Computed values

monoclinic Bi2O10Te2W (space group C2/c, no. 15); r²SCAN shifted to the HSE06 gap + SOC; refractive index extrapolated to infinite wavelength 2.32; optical permittivity ε_opt 5.38; refractive index at a wavelength of 589 nm 2.42; long-wavelength Δn 0.062; birefringence value (Δn) at λ = 589 nm 0.073; Abbe no. 17
monoclinic SnIr2Te6 (tin iridium telluride) (space group C2/m, no. 12); r²SCAN+rVV10; electron occupation of the 5s subshell per tin atom 1.7; occupied Sn 5s band centre relative to E_F -7.06 eV; electron occupation of the 5p subshell per tin atom 2.2; electron occupation of the 5d subshell per iridium atom 8.1; occupied Ir 5d band centre relative to E_F -3.09 eV; electron occupation of the 5s subshell per tellurium atom 1.8